According to optB88-vdW, a hafnium-for-barium substitution in Ruddlesden-Popper Ba2ZrO4 (No. 139) (on 1 of 10 sublattice sites) (remark: doubtful: the moment doesn't fit the electron count, so bands are partly filled on this k-mesh) has a total spin magnetic moment of the cell of 0.978 μ_B and a largest on-site spin moment of 0.121 μ_B.

At the r²SCAN level, a beryllium-for-palladium substitution in Pd2In3 (No. 164) (on 1 of 18 sublattice sites) shows a unit-cell parameter a of 4.574 angstrom, a c-axis lattice parameter of 5.498 angstrom, an average nearest-neighbor distance at the 11-coordinate dopant site of 2.845 angstrom and a relative variation of the volume per atom of -0.251 %.

At the HSE level, Bi substituting for Se in TlAuSe (C2/m) (1 in 12) (remark: doubtful: it includes the strain energy of another functional's geometry) shows a ΔE_sub of 1.61 eV.

According to BLYP, Hf6Ta2Si2GeC (No. 5) has an electronic DOS in a window of about ±0.4 eV centered on the Fermi energy of 0.420 states/eV per atom.

According to GGA-PBEsol, a gallium-for-cadmium substitution in AgCuCdSiTe4 (No. 82) (on 1 of 5 sublattice sites) has a computed E_LUMO − E_HOMO of 0.000 eV.

According to rev-vdW-DF2, a nanosheet of TiSnSSe3 (No. 6) (1L) (remark: doubtful) has an electron work function of 5.90 eV.

According to GGA-PBEsol, the (100) surface of CrCo5 (C2/m) (3.7 Å film) (remark: doubtful) has an average distance from each atom to its closest neighbor of 2.336 angstrom, a vertical distance between the film's topmost and bottommost nuclei of 2.301 angstrom and a shortest interatomic distance of 2.301 angstrom.

At the r²SCAN level, a sodium-for-yttrium substitution in YB6 (yttrium hexaboride) (No. 221) (on 1 of 8 sublattice sites) (remark: doubtful) shows a ΔE_sub of 1.21 eV.

At the HSE level, a CoPt2Ni3(11-20) slab (No. 156) (6.6 Å thick film) shows a net magnetization of 0.97 μB per atom.

At the HSE level, an iron-for-silicon substitution in BaSi2 (barium disilicide) (No. 191) (on 1 of 24 sublattice sites) shows an electronic DOS in a window of about ±0.4 eV centered on the Fermi energy of 0.376 states/eV per atom, a spin polarization P close to the Fermi level of -2.85 %, a total spin magnetic moment of the cell of 2.639 μ_B and a largest on-site spin moment of 2.963 μ_B.

At the HISS level, a CsRbPdSe2(100) slab (No. 44) (15.3 Å thick film) shows an EA of 2.12 eV.

According to HSE, a MgPd2(001) slab (No. 62) (4.1 Å thick film) (remark: doubtful: it includes the strain energy of another functional's geometry) has a surface energy of 1.41 J/m2.

At the r2SCAN+SOC level, a strontium-for-barium substitution (site 1 of 2) in NaBa3Ru2O9 (No. 164) (on 1 of 6 sublattice sites) (remark: doubtful: it includes the strain energy of another functional's geometry) shows a ΔE_sub of 0.15 eV.

According to r²SCAN, an ordered InTe0.5S0.5(110) slab (No. 31) (12.5 Å thick film) has a VBM depth below vacuum of 5.36 eV.

At the HSE level, a neutral Sc vacancy (next to 10 Cu and 8 Ni) in Sc2Ni5Cu5 (Pmmm) (24-atom cell, from the pure elements) (remark: doubtful: it includes the strain energy of another functional's geometry) shows a defect formation energy of 3.37 eV.

At the GGA-PBEsol level, FeMn3Co2Pt4 (Amm2) (remark: not the ground state) shows an electronic DOS in a window of about ±0.4 eV centered on the Fermi energy of 1.117 states/eV per atom, a spin polarization P close to the Fermi level of -1.47 %, a largest on-site spin moment of 3.661 μ_B and a FeCo5Pt4–FeMn5Pt4 mixing energy (Amm2 endmembers as reference) of 20.08 meV/atom.